DFT results

We ran r2SCAN, averaged at 300 K on zinc titanium nitride (#26) and found that its direction-averaged hole mass is 1.36 m_0.